With PBE+D3(BJ), we obtain for Al4SSe2Te (space group P3m1) a lattice constant a of 3.773 Å and a cell parameter along the c axis of 16.34 Å.
With DFT-r2SCAN, we obtain for Fe substituting for Co in H4CoO2Cl2 (space group C2/m) (1 in 4) a ΔE_sub of -0.20 eV.
With PBE+D3(BJ), we obtain for BrH4N(110) (space group P-43m) (14.0 Å slab) (remark: doubtful: it includes the strain energy of another functional's geometry) a surface energy of 0.26 J/m².
With MACE-MPA-0+D3(BJ) (machine-learned potential), we obtain for a neutral Se vacancy (next to 3 In) in GaIn3Se2Te2 (space group P3m1) (32-site supercell, all Δμ = 0 relative to the elemental phases) a formation energy E_f of 2.43 eV.
With DFT-PBE, we obtain for yttrium scandium indium nitride (YSc3In2N6) (space group Pmm2) a lattice constant a of 3.298 Å, a length of lattice vector b of 4.670 Å and a cell parameter along the c axis of 9.818 Å.
Calculations on Fe2CoNi intermetallic (space group P4/mmm) with MACE-MPA-0 (machine-learned potential) yield an atomic volume of 11.5 Å³ per atom.
Calculations on a (11-20) slab of magnesium scandium gallium oxide (MgScGaO4) (space group R3m) (4.9 Å slab) with DFT-PBEsol yield an IP of 5.63 eV.
With DFT-PBE, we obtain for magnesium copper tin selenide (MgCu2SnSe4) (space group C2/m) an atomic volume of 21.1 Å³ per atom.
Calculations on a (0001) slab of W3Mn intermetallic (space group R-3m) (5.3 Å slab) with DFT (LDA) yield an electron work function of 4.41 eV.
With EAM (force field), we obtain for the (001) surface of Cu (space group Fm-3m) (5.4 Å film) a surface energy of 1.29 J/m². As measured, Cu (fcc, Fm-3m) has a mean surface energy of 1.7 J/m².
With PBE+D3(BJ), we obtain for a nanosheet of HfS2Se2Sn (space group Pm) (2-layer) an energy of cleavage of 0.36 J/m².
Calculations on NaLiGa8 intermetallic (space group C2/m) with DFT-PBEsol yield a near-Fermi-level density of states (DOS, window half-width ≈ 0.4 eV) of 0.228 states/eV per atom.
Calculations on a (11-20) slab of lanthanum nickel iodide (La2Ni2I) (space group P-6m2) (6.1 Å slab) with DFT-PBEsol yield a near-Fermi-level density of states (DOS, window half-width ≈ 0.2 eV) of 1.047 states/eV per atom.
With DFT-PBEsol, we obtain for hcp titanium(0001) (18.6 Å slab) an electron work function of 4.46 eV. In the lab, it shows a work function of 4.45 eV (hcp, (0001) face).
With HSE06@PBE, we obtain for rock salt cesium chloride(001) (10.4 Å slab) a calculated energy gap of 5.92 eV. In the lab, bulk CsCl (Pm-3m) shows a band gap of 8.1 eV.
Calculations on the (100) surface of WP2 (space group C2/m) (7.4 Å film) with DFT-PBE yield a near-Fermi-level density of states (DOS, window half-width ≈ 0.2 eV) of 0.546 states/eV per atom.